Computed values

According to r2SCAN, neutral Ti on the Co site (Ti_Co) in Ti3Mo2Co [P4/mmm] (supercell size: 24 atoms) (remark: doubtful) has an average outward relaxation of the first-neighbor shell around the defect of 0.064 Å and a maximum atomic displacement in the host lattice of 0.091 Å. According to r2SCAN, a neutral missing Ru atom (v_Ru) (next to 2 Nb and 6 Ti) in Ti3Ta2NbRu6 [P4mm] (supercell size: 24 atoms) has an average outward relaxation of the first-neighbor shell around the defect of -0.067 Å and a maximum atomic displacement in the host lattice of 0.099 Å. At the r2SCAN level, a neutral missing O atom (v_O) in scheelite-type CaSeO4 (supercell size: 24 atoms) shows an average outward relaxation of the first-neighbor shell around the defect of -0.115 Å and a maximum atomic displacement in the host lattice of 0.213 Å. According to r2SCAN, neutral Al on the Si site (Al_Si) in Co2Al3Si [Fd-3m] (supercell size: 24 atoms) has an average outward relaxation of the first-neighbor shell around the defect of 0.026 Å and a maximum atomic displacement in the host lattice of 0.048 Å.